| crystal | space group | case | functional | remark | result |
|---|---|---|---|---|---|
| clean Cu(111) | - | RuO4 adsorbed on a full inhibitor layer of iodoethane (bound by EtI → C2H5* + I*; 2.7 per nm²), less one molecule per cell,, cell footprint 1.48 nm² | r2SCAN+rVV10 | not checked against measurements | non-dissociative adsorption energy (negative if bound) -3.74 eV |
| WC | P-6m2 | free-standing 1.19 nm diameter [10-10] nanowire, 54 atoms per repeat, as W27C27, 300 K, current along the wire | PBEsol on rescaled r2SCAN geometries | not checked against measurements; the k-mesh may miscount a channel | ballistic conductance at E − EF = -0.2 eV 2.35 G₀; ballistic conductance at E − EF = -0.1 eV 2.73 G₀; ballistic conductance at E − EF = +0.1 eV 2.80 G₀; ballistic conductance at E − EF = +0.2 eV 3.06 G₀ |
| the aqueous cleavage of the Ga-O bond of Ga(OH)2(H2O)-OSi(OH)3 (a cluster model of a silicate of Ga) by HF with H3O⁺ | - | 3 further explicit waters, etchant at 1 mol/L, its parts already together, a path on which the metal first binds the new group | LC-ωPBE-D3(BJ)/SMD//B3LYP-D4 | this method missed its lab check; the metal has fewer neighbors than in many solids, so may react far more easily than its film; the metal may hold too few waters; ωB97M-V's barriers on metals are below measured ones; forms with a further bridge, which can be much lower, were left out | free energy of activation ΔG_act (25 °C, max. rise from reactants or any prior minimum) 37.6 kJ mol⁻¹; log10 of the pseudo-first-order Eyring rate constant per bond in s⁻¹ at 25 °C and 1 mol/L preassociated etchant 6.2 |
| bare NiAl(110) | - | MoCl5 adsorbed, 0.92 nm² cell | transition-state theory on rev-vdW-DF2//r2SCAN+rVV10 | not checked against measurements | Arrhenius E_des for intact molecular desorption at 250 °C 2.97 eV; base-10 logarithm of the rate constant for desorption of the intact molecule in s⁻¹ at 150 °C -17.6; base-10 logarithm of the rate constant for desorption of the intact molecule in s⁻¹ at 250 °C -10.8; base-10 logarithm of the rate constant for desorption of the intact molecule in s⁻¹ at 350 °C -6.2; base-10 logarithm of the rate constant for desorption of the intact molecule in s⁻¹ at 450 °C -3.0 |